{"compound": "Mn2Ga2Si", "space_group": "P-3m1, No. 164", "system": "(0001)-oriented surface, 14.9 Å thin film", "method": "WC", "DOS within ~0.2 eV of E_F [states/eV per atom]": 0.616, "spin polarisation near the Fermi level [%]": -20.13, "highest spin magnetic moment among all atomic sites [Bohr magnetons]": 2.933}
{"compound": "IrCo2", "space_group": "C2/m, No. 12", "system": "(001)-oriented surface, 5.8 Å thin film", "method": "r2SCAN", "DOS within ~0.2 eV of E_F [states/eV per atom]": 0.961, "spin polarisation near the Fermi level [%]": -48.12, "highest spin magnetic moment among all atomic sites [Bohr magnetons]": 2.005}
{"compound": "Ni2Al5", "space_group": "C2/c, No. 15", "system": "(001)-oriented surface, 13.2 Å thin film", "method": "PBEsol", "DOS within ~0.2 eV of E_F [states/eV per atom]": 0.422}
{"compound": "FeCo3Pd3", "space_group": "Imm2, No. 44", "system": "(100)-oriented surface, 4.0 Å thin film", "method": "LDA", "DOS within ~0.2 eV of E_F [states/eV per atom]": 1.263, "spin polarisation near the Fermi level [%]": -74.79, "highest spin magnetic moment among all atomic sites [Bohr magnetons]": 3.124}
{"compound": "Hf2CuGa2", "space_group": "P4/mbm, No. 127", "system": "(100)-oriented surface, 9.5 Å thin film", "method": "LDA", "remark": "doubtful", "DOS within ~0.2 eV of E_F [states/eV per atom]": 0.665}
{"compound": "Pt2ZnGe2", "space_group": "P-3m1, No. 164", "system": "(11-20)-oriented surface, 8.6 Å thin film", "method": "LDA", "DOS within ~0.2 eV of E_F [states/eV per atom]": 0.311}
{"compound": "BaSc2As2", "space_group": "I4/mmm", "system": "(101) surface, 8.3 Å film", "method": "r2SCAN", "DOS within ~0.2 eV of E_F [states/eV per atom]": 0.975}
{"compound": "Ti3Ta2Ru4Co", "space_group": "P4mm, No. 99", "system": "(110)-oriented surface, 4.3 Å thin film", "method": "LDA", "DOS within ~0.2 eV of E_F [states/eV per atom]": 0.834}
{"compound": "RhCu5", "space_group": "P4/mmm, No. 123", "method": "HSE06", "DOS within ~0.2 eV of E_F [states/eV per atom]": 0.433}
{"compound": "HfNb2VC4", "space_group": "I4/mmm, No. 139", "system": "(100)-oriented surface, 8.9 Å thin film", "method": "PBEsol", "DOS within ~0.2 eV of E_F [states/eV per atom]": 0.315}
{"compound": "Sc4O", "space_group": "Cmce, No. 64", "method": "PBEsol", "DOS within ~0.2 eV of E_F [states/eV per atom]": 1.587, "Hill shear modulus [GPa]": 38.12, "VRH Young's modulus [GPa]": 98.03, "Poisson's ratio (Voigt–Reuss–Hill average)": 0.286, "longitudinal wave velocity of the polycrystalline aggregate [km/s]": 6.035, "polycrystalline shear wave velocity [km/s]": 3.304}
{"compound": "Ag7Cu3", "space_group": "P4mm, No. 99", "system": "(110)-oriented surface, 6.0 Å thin film", "method": "LDA", "remark": "doubtful", "DOS within ~0.2 eV of E_F [states/eV per atom]": 0.305}
{"compound": "NbNiSi2", "space_group": "P4/nmm", "system": "(100) surface, 3.5 Å film", "method": "r2SCAN", "remark": "doubtful", "DOS within ~0.2 eV of E_F [states/eV per atom]": 0.552}
{"compound": "Zr3MoC2N2", "space_group": "Cm", "method": "r²SCAN-L", "DOS within ~0.2 eV of E_F [states/eV per atom]": 0.416}
{"compound": "RbCuFCl2", "space_group": "I4/mcm", "system": "(100) surface, 14.6 Å film", "method": "r2SCAN", "remark": "doubtful: the k-mesh, or the interpolation on it, may be too coarse", "DOS within ~0.2 eV of E_F [states/eV per atom]": 0.220}
{"compound": "AuSb", "space_group": "Fm-3m, No. 225", "system": "(110)-oriented surface, 10.0 Å thin film", "method": "HSE06", "DOS within ~0.2 eV of E_F [states/eV per atom]": 0.559}